Simulation summary

| Formula | Symmetry | System | Functional | Remark | Result |
|---|---|---|---|---|---|
| delta-GaSe | P63mc | I on Se's site, site 2a at 0 0 0.36 | hybrid DFT (HSE06) | - | transition level above valence band (+1/0) 1.39 eV; transition level below conduction band (+1/0) 0.47 eV; transition level above valence band (0/-1) 1.43 eV; transition level below conduction band (0/-1) 0.43 eV |
| boron thiophosphate | No. 23 | As$_{S}$ | DD-RSH-CAM | - | transition level above valence band (+1/0) 1.32 eV; transition level below conduction band (+1/0) 2.63 eV; transition level above valence band (0/-1) 2.70 eV; transition level below conduction band (0/-1) 1.25 eV |
| Si2N2O | Cmc21 | vacancy of O next to a vacancy of O | DFT (r2SCAN) | v_O–v_O(+4) may not be converged | transition level above valence band (+4/+2) -0.28 eV |
| Hg2P2O7·2H2O | P-1 | Li on Hg's site, site 2i at 0.19 0.23 0.02 | DD-RSH-CAM | further charges may be stable | transition level above valence band (0/-1) 2.13 eV; transition level below conduction band (0/-1) 3.76 eV |
| 24R-carborundum | - | Ni$_{Si}$, at (0, 0, 0.71), Wyckoff 3a | r2SCAN with HSE06 band edges | - | transition level above valence band (+2/+1) 0.24 eV; transition level below conduction band (+2/+1) 2.37 eV; transition level above valence band (+1/0) 0.82 eV; transition level below conduction band (+1/0) 1.79 eV; transition level above valence band (0/-1) 1.44 eV; transition level below conduction band (0/-1) 1.17 eV |
| Ag$_{5}$KS$_{3}$ | No. 190 | H$_{i}$ | hybrid DFT (HSE06) | - | transition level above valence band (+1/0) 1.18 eV; transition level below conduction band (+1/0) 0.03 eV |
| ZrRhSb | F-43m | Sb vacancy | r2SCAN with HSE06 band edges | - | transition level above valence band (+1/0) 0.65 eV; transition level below conduction band (+1/0) 0.89 eV; transition level above valence band (0/-1) 0.81 eV; transition level below conduction band (0/-1) 0.73 eV; transition level above valence band (-1/-2) 0.97 eV; transition level below conduction band (-1/-2) 0.57 eV |
| post-titanite CaGe$_{2}$O$_{5}$ | - | Li$_{Ca}$ | r2SCAN with HSE06 band edges | further charges may be stable | transition level above valence band (0/-1) 1.65 eV; transition level below conduction band (0/-1) 3.23 eV |
| CuMgP | No. 62 | Cu$_{i}$ | hybrid DFT (HSE06) | - | transition level above valence band (+1/0) 0.49 eV; transition level below conduction band (+1/0) 0.00 eV |
| In$_{2}$P$_{4}$Sr$_{3}$ | No. 58 | Va$_{P}$, 4g (0.24, 0.57, 0) | DD-RSH-CAM | - | transition level above valence band (+1/0) 1.03 eV; transition level below conduction band (+1/0) 0.40 eV; transition level above valence band (0/-1) 1.21 eV; transition level below conduction band (0/-1) 0.22 eV |
| Al$_{2}$GeO$_{6}$Sr | No. 15 | Sb$_{Ge}$ | r2SCAN with HSE06 band edges | - | transition level above valence band (+1/0) 2.82 eV; transition level below conduction band (+1/0) 2.80 eV; transition level above valence band (0/-1) 3.45 eV; transition level below conduction band (0/-1) 2.17 eV |
| NaP$_{15}$ | No. 2 | Si$_{P}$, atomic position 2i: 0.34, 0.69, 0.93 | DD-RSH-CAM | - | transition level above valence band (+1/0) 0.62 eV; transition level below conduction band (+1/0) 1.57 eV; transition level above valence band (0/-1) 1.03 eV; transition level below conduction band (0/-1) 1.16 eV |
| ordered Mg$_{0.5}$Zn$_{0.5}$O | No. 156 | Al$_{Mg}$ | r2SCAN with HSE06 band edges | - | transition level above valence band (+1/0) 3.46 eV; transition level below conduction band (+1/0) 0.08 eV |
| BeCdTe$_{2}$ | No. 122 | F$_{Te}$ | r2SCAN+rVV10 with HSE06 band edges | - | transition level above valence band (+1/-1) 1.09 eV; transition level below conduction band (+1/-1) 1.64 eV; transition level above valence band (-1/-3) 2.53 eV; transition level below conduction band (-1/-3) 0.20 eV |
| ordered Sr$_{0.25}$Ca$_{0.75}$Te | No. 65 | Ca$_{i}$ | hybrid DFT (HSE06) | further charges may be stable | transition level above valence band (+2/+1) 2.14 eV; transition level below conduction band (+2/+1) 0.17 eV; transition level above valence band (+1/0) 2.27 eV; transition level below conduction band (+1/0) 0.04 eV |
| zinc-blende indium(III) arsenide | No. 216 | Ge$_{In}$ | r2SCAN+rVV10 with HSE06 band edges | - | transition level above valence band (+1/0) 0.42 eV; transition level below conduction band (+1/0) 0.00 eV |